According to DFT (PBE), CsK3Ag2Bi2 (space group Pm) has a volume of 39.5 Å³/atom.

According to SevenNet-0 (machine-learned potential), Hf2ZrC3 (space group P-3m1) has a volume of 12.8 Å³/atom.

According to DFT (PBE), Rb6PAs (space group P-6m2) has a volume of 43.3 Å³/atom.

According to DFT (PBE), AlPb3 (space group Pm-3m) has a volume of 29.0 Å³/atom.